Calculated properties

Q: What does PBE+D3(BJ) give for neutral H in an interstitial position in Hf₃Zr₂Se₁₀ [P-3m1] (supercell of 45 atoms)?
A: The calculated electronic gap between occupied and empty levels is 0.000 eV.

Q: What does DFT-LDA give for Ge₅Si₃ [Cm]?
A: The calculated electronic gap between occupied and empty levels is 0.165 eV.

Q: What does PBE+D3(BJ) give for a neutral Al interstitial in InAl₅Sb₆ [C222] (supercell of 24 atoms)?
A: The calculated electronic gap between occupied and empty levels is 0.000 eV.

Task: estimate the DFT (PBEsol) result for a neutral P interstitial in Ga4NP3 [P-4m2] (32-atom cell).
Answer: calculated electronic gap between occupied and empty levels 0.072 eV

Q: What does DFT (PBE) give for CaB₆ [Pm-3m]?
A: The calculated electronic gap between occupied and empty levels is 0.019 eV.

Task: estimate the r2SCAN meta-GGA result for a neutral Si-on-Ge antisite in Si2GeSn [R3m] (28-atom cell).
Answer: calculated electronic gap between occupied and empty levels 0.185 eV

Q: What does HSE06@PBE give for a neutral N interstitial in GeSi₅N₈ [Pm] (supercell of 42 atoms)?
A: The calculated electronic gap between occupied and empty levels is 2.441 eV, the net μ_spin per cell is 1 μ_B and the highest spin magnetic moment among all atomic sites is 0.162 μ_B.

Q: What does WC give for a neutral Ru-site vacancy (next to 1 Ge, 6 Ru and 6 Si) in Ru₄GeSi₃ [R3] (supercell of 32 atoms)?
A: The calculated electronic gap between occupied and empty levels is 0.000 eV.

Q: What does PBE0 give for a neutral N-site vacancy (site 1 of 2) in beta-Si₃N₄ (supercell of 28 atoms)?
A: The calculated electronic gap between occupied and empty levels is 0.000 eV.

Q: What does r2SCAN meta-GGA give for a neutral Zr-site vacancy in zinc-blende ZrC (supercell of 32 atoms) (remark: doubtful: the moment doesn't fit the electron count, so bands are partly filled on this k-mesh)?
A: The calculated electronic gap between occupied and empty levels is 0.000 eV.

Q: What does DFT-LDA give for a neutral Sn interstitial in Sn4S7Te [R3m] (24-atom cell)?
A: The calculated electronic gap between occupied and empty levels is 0.000 eV.

Task: estimate the RPBE result for Ga₂Al₂AsSb₃ [R3m].
Answer: calculated electronic gap between occupied and empty levels 0.000 eV

Task: estimate the HSE06 hybrid DFT result for a substitutional Sr impurity at the K site in KAgO₂ [Cmcm] (with 25% strontium).
Answer: calculated electronic gap between occupied and empty levels 0.157 eV, net μ_spin per cell 0.997 μ_B and highest spin magnetic moment among all atomic sites 0.239 μ_B

Q: What does GFN1-xTB (tight binding) give for a substitutional As impurity at the S site in tetragonal PtS (biaxial ε_∥ = -0.75% on (001), 12.5% As)?
A: The calculated electronic gap between occupied and empty levels is 0.000 eV.

Task: estimate the DFT (PBEsol) result for Si substituting for N (site 2 of 7) in Y2Sc3Al2N7 [R3m] (4.76% Si).
Answer: calculated electronic gap between occupied and empty levels 0.000 eV

Task: estimate the r2SCAN meta-GGA result for a substitutional In impurity at the Cd site (site 2 of 4) in Cd₄S₃Se [P3m1] (with 25% indium).
Answer: calculated electronic gap between occupied and empty levels 0.000 eV

Q: What does DFT (PBE) give for a substitutional Nb impurity at the Sn site (next to 6 Se) in Sn₂SSe₃ [P3m1] (substitution level 1/8)?
A: The calculated electronic gap between occupied and empty levels is 0.000 eV.

Q: What does HSE06 hybrid DFT give for a neutral Sb vacancy (next to 1 Al and 3 In) in InGaAlSb3 [P3m1] (24-atom cell) (remark: doubtful: the step to a band edge, which was taken from another method's bands, may not hold here)?
A: The calculated electronic gap between occupied and empty levels is 0.000 eV.

Q: What does PBE0@PBE give for a substitutional N impurity at the O site (next to 1 Al, 1 La and 2 Y) in LaY₂AlO₆ [R3] (with 16.7% nitrogen)?
A: The calculated electronic gap between occupied and empty levels is 2.905 eV, the net μ_spin per cell is 1 μ_B and the highest spin magnetic moment among all atomic sites is 0.254 μ_B.

Q: What does rev-vdW-DF2 give for a neutral S-site vacancy (site 1 of 3) in Mo₄S₃Se₅ [P3m1] (supercell of 36 atoms)?
A: The calculated electronic gap between occupied and empty levels is 0.073 eV.

Task: estimate the DFT (PBE) result for a substitutional Se impurity at the P site (site 1 of 2) in Al₂PAs [R3m] (substitution level 1/8).
Answer: calculated electronic gap between occupied and empty levels 0.000 eV

Q: What does HSE06+D3(BJ) give for a substitutional N impurity at the O site (7-fold site) in Cs₂RbTaO₈ [I-42m] (substitution level 1/16)?
A: The calculated electronic gap between occupied and empty levels is 3.320 eV, the net μ_spin per cell is 1 μ_B and the highest spin magnetic moment among all atomic sites is 0.337 μ_B.

Task: estimate the B3LYP result for a neutral Sn vacancy in SnSi7 [R3] (32-atom cell).
Answer: calculated electronic gap between occupied and empty levels 0.000 eV and highest spin magnetic moment among all atomic sites 0.000 μ_B

Task: estimate the optB88-vdW result for a substitutional Si impurity at the In site (next to 1 As and 3 P) in InGaPAs [Cm] (substitution level 1/9).
Answer: calculated electronic gap between occupied and empty levels 0.000 eV